First-principles data

Q: What does HSE06+D3(BJ) give for Ga$_{4}$Te$_{3}$Se [P3m1, no. 156]?
A: The computed minimum direct band gap is 0.982 eV.

Q: What does r²SCAN give for AgSeF$_{6}$ [Fm-3m, no. 225] (keeping the AgTeF$_{6}$ lattice)?
A: The DOS within ~0.2 eV of E$_{F}$ is 0.215 states/eV per atom.

Q: What does GGA-PBEsol give for Be4SeO3 [P-43m]?
A: The bulk elastic modulus is 154 GPa.

Task: estimate the r²SCAN result for GeTiO4 [Cmmm].
Answer: Hill-averaged shear modulus G$_{H}$ 132.8 GPa, isotropic Young's modulus in the Voigt–Reuss–Hill (VRH) scheme 336.4 GPa, polycrystalline Poisson's ratio ν (Hill average) 0.267, longitudinal wave speed c$_{L}$ in a polycrystal 9.009 km s⁻¹ and speed of sound (shear waves, polycrystal) 5.081 km s⁻¹

Q: What does rVV10 give for SiGeCl$_{4}$ [Pmn2$_{1}$, no. 31] (+3% biaxial strain in (100), no Poisson relaxation)?
A: The computed bandgap energy is 1.72 eV.

Task: estimate the PET-OMAD-S (machine-learned potential) result for MgScRhSn [F-43m, no. 216].
Answer: lowest ω$_{opt}$(Γ) (< 0 if imaginary) 59.39 cm⁻¹

Q: What does LDA give for La$_{4}$Mg$_{3}$Ga [R-3m, no. 166] (pressure: 3 GPa)?
A: The atomic volume is 25.8 Å^3/atom.

Task: estimate the HSE result for Ba$_{2}$ZrTiN$_{4}$ [P4mm, no. 99] ((001) biaxial strain, ε = +2.4%).
Answer: ε$_{zz}$ (z normal to the (001) plane) -2.409 %

Q: What does HSE give for RbLaSnBr$_{6}$ [P312, no. 149]?
A: The computed minimum direct band gap is 4.298 eV.

Q: What does MACE-MPA-0 (machine-learned potential) give for SrPt3P [I4mm]?
A: The Hill-averaged shear modulus G$_{H}$ is 35.51 GPa, the isotropic Young's modulus in the Voigt–Reuss–Hill (VRH) scheme is 97.00 GPa, the single-crystal elastic constant C11 is 165.3 GPa, the single-crystal elastic constant C12 is 75.58 GPa, the single-crystal elastic constant C13 is 107.3 GPa and the single-crystal elastic constant C33 is 188.6 GPa.

Task: estimate the GGA-PBEsol result for MgTiCuZn [F-43m] (at 15 GPa) (remark: without LO-TO splitting).
Answer: maximum zone-center phonon frequency (no LO-TO splitting) 345 cm⁻¹

Q: What does GGA-PBEsol give for SrMgPCl [P3m1]?
A: The electron effective mass m* is 0.56 m_0.

Q: What does HSE give for ScAl$_{3}$N$_{4}$ [Amm2, no. 38] (under uniaxial strain of -0.8% in the [010] direction)?
A: The computed minimum direct band gap is 4.391 eV.

Task: estimate the LDA result for BeZnSe$_{2}$ [P-4m2, no. 115] (remark: doubtful: it includes the strain energy of another functional's geometry).
Answer: excess enthalpy over a mechanical mixture of F-43m ZnSe and F-43m BeSe 8.831 meV/atom

Task: estimate the r²SCAN+D3(BJ) result for WNb$_{3}$SSe$_{7}$ [P3m1, no. 156] (remark: without LO-TO splitting).
Answer: maximum zone-center phonon frequency (no LO-TO splitting) 373 cm⁻¹

Q: What does MACE-MPA-0 (machine-learned potential) give for Sc$_{4}$NSe$_{3}$ [Cmmm, no. 65]?
A: The bulk elastic modulus is 92 GPa.

Task: estimate the r²SCAN result for δ-AuSn [P6$_{3}$/mmc, no. 194] (under uniaxial strain of +1% in the [0001] direction).
Answer: lowest ω$_{opt}$(Γ) (< 0 if imaginary) 49.60 cm⁻¹

Task: estimate the r²SCAN+SOC result for ScPtPd$_{2}$ [P4/mmm, no. 123] (pressure: 5 GPa).
Answer: atomic volume 15.3 Å^3/atom

Q: What does HSE give for Pb2SnSTeSe [C2, #5] (remark: doubtful: the cell and its end members may not have kept one structure)?
A: The excess enthalpy over a mechanical mixture of Imm2 Pb$_{2}$SnSSe$_{2}$ and Imm2 Pb$_{2}$SnSTe$_{2}$ is 13.02 meV/atom.

Q: What does GLLB-SC give for BaCa$_{2}$Sb$_{2}$ [P-3m1, no. 164]?
A: The electron effective mass m* is 0.54 m_0.

Q: What does GGA-PBEsol give for NbVO$_{5}$ [Ama2, no. 40] ((001) biaxial strain, ε = +3.6%) (remark: without LO-TO splitting)?
A: The maximum zone-center phonon frequency (no LO-TO splitting) is 1027 cm⁻¹.

Q: What does LDA give for Zn$_{8}$SeTe$_{7}$ [P3m1, no. 156]?
A: The hole effective mass (harmonic mean over directions) is 0.203 m_0.

Task: estimate the HSE result for Ba$_{2}$PbGe [C2, no. 5].
Answer: atomic volume 37.6 Å^3/atom

Q: What does r²SCAN give for MoWRh$_{4}$Cu$_{2}$ [Cmmm, no. 65]?
A: The formation enthalpy is -0.15 eV atom⁻¹.

Q: What does LDA give for HgZn3S3Se [P3m1]?
A: The electron effective mass m* is 0.10 m_0.

Q: What does r²SCAN+D3(BJ) give for SrPtTeO6 [P312] (-4.5% biaxial strain in the (0001) plane) (remark: without LO-TO splitting)?
A: The maximum zone-center phonon frequency (no LO-TO splitting) is 704 cm⁻¹.

Task: estimate the LDA result for CaCd2ZnSe4 [R3m].
Answer: electron effective mass m* 0.09 m_0

Task: estimate the PET-OMat-S (machine-learned potential) result for V$_{4}$CrFe [P4/mmm, no. 123].
Answer: bulk elastic modulus 200 GPa

Task: estimate the HSE result for LaNiAuGa [R3m, no. 160].
Answer: DOS within ~0.2 eV of E$_{F}$ 0.536 states/eV per atom and mean magnitude of the group velocity on the Fermi surface 5.246 10⁵ m/s

Q: What does PBEsol+D3 give for K$_{2}$FCl [R-3m, no. 166]?
A: The formation enthalpy is -2.40 eV atom⁻¹.

Q: What does HSE give for Ca$_{2}$CuAuZn$_{4}$Sn$_{2}$ [Amm2, no. 38]?
A: The atomic volume is 21.2 Å^3/atom.

Q: What does DD-r²SCANH give for ScAgTe$_{2}$ [P-42$_{1}$m, no. 113]?
A: The computed bandgap energy is 0.90 eV.